wurtzite AlN doped with 33.3% Gd on the cation sites, +1% biaxially strained (0001) film, disorder represented by a single Al32Gd16N48 SQS, concerted polarization flip through the flat-layered hexagonal structure
functional: PBEsol
remark: the same calculation in r2SCAN+rVV10 missed its lab check; real films switch at far lower fields
intrinsic coercive field from the path's steepest slope (forward): 26.7 MV/cm
intrinsic coercive field from the path's steepest slope (backward): 27.2 MV/cm

wurtzite AlN doped with 50% Lu on the cation sites, σ = 0, Al24Lu24N48 SQS (one configuration), homogeneous P reversal, wurtzite → h-BN-like → inverted wurtzite
functional: LDA
remark: the same calculation in r2SCAN+rVV10 missed its lab check; real films switch at far lower fields
intrinsic coercive field from the path's steepest slope (forward): 9.6 MV/cm
intrinsic coercive field from the path's steepest slope (backward): 9.0 MV/cm

charge-compensated La/Sc co-doped polar orthorhombic Hf0.5Zr0.5O2 (Pca2_1) with La on 3.12% and Sc on 3.12% of cation sites and vacancies on 1.56% of O sites, zero stress, single Hf15Zr15LaScO63 SQS, homogeneous polarization switching via the tetragonal phase
functional: LDA
remark: the same calculation in r2SCAN+rVV10 missed its lab check; the tetragonal structure is distorted; real films switch at far lower fields
intrinsic coercive field from the path's steepest slope (forward): 16.9 MV/cm
intrinsic coercive field from the path's steepest slope (backward): 10.2 MV/cm

Ca/Si co-substituted wurtzite AlN with cation-site fractions of 8.33% Ca and 8.33% Si, σ = 0, Al40Ca4Si4N48 SQS (one configuration), homogeneous P reversal, wurtzite → h-BN-like → inverted wurtzite
functional: r²SCAN
remark: the same calculation in r2SCAN+rVV10 missed its lab check; real films switch at far lower fields
intrinsic coercive field from the path's steepest slope (forward): 34.1 MV/cm
intrinsic coercive field from the path's steepest slope (backward): 34.2 MV/cm

wurtzite Al0.75Sc0.25N doped with 2.08% Gd on the cation sites, σ = 0, Al35Sc12GdN48 SQS (one configuration), homogeneous P reversal, wurtzite → h-BN-like → inverted wurtzite
functional: PBEsol
remark: the same calculation in r2SCAN+rVV10 missed its lab check; real films switch at far lower fields
intrinsic coercive field from the path's steepest slope (forward): 14.0 MV/cm
intrinsic coercive field from the path's steepest slope (backward): 13.3 MV/cm

wurtzite AlN with Ca on 25% of the cation sites and Ta on 12.5% of the cation sites, stress-free, one quasi-random Al30Ca12Ta6N48 cell, uniform polarization reversal through the layered hexagonal structure
functional: r²SCAN
remark: the same calculation in r2SCAN+rVV10 missed its lab check; real films switch at far lower fields
intrinsic coercive field from the path's steepest slope (forward): 19.6 MV/cm
intrinsic coercive field from the path's steepest slope (backward): 18.6 MV/cm

wurtzite GaN with Gd on 50% of the cation sites, stress-free, one quasi-random Ga24Gd24N48 cell, uniform polarization reversal through the layered hexagonal structure
functional: LDA
remark: the same calculation in r2SCAN+rVV10 missed its lab check; real films switch at far lower fields
intrinsic coercive field from the path's steepest slope (forward): 14.6 MV/cm
intrinsic coercive field from the path's steepest slope (backward): 17.4 MV/cm

Zn/Si co-substituted wurtzite AlN with cation-site fractions of 12.5% Zn and 12.5% Si, σ = 0, Al36Zn6Si6N48 SQS (one configuration), homogeneous P reversal, wurtzite → h-BN-like → inverted wurtzite
functional: r²SCAN
remark: the same calculation in r2SCAN+rVV10 missed its lab check; real films switch at far lower fields
intrinsic coercive field from the path's steepest slope (forward): 38.0 MV/cm
intrinsic coercive field from the path's steepest slope (backward): 37.7 MV/cm